TASK gives hexagonal Sc₂S [P6₃mc, No. 186] a DOS near EF (about ±0.2 eV) of 0.879 states/eV per atom.

optB86b-vdW gives Ta6NiPt3 [Amm2] (+1.5% biaxial strain in the (100) plane) a DOS near EF (about ±0.2 eV) of 0.786 states/eV per atom, a ΔE vs. the undeformed cell of 8.477 meV/atom and a ⟨σ∥⟩ (tension positive) of 5.323 GPa.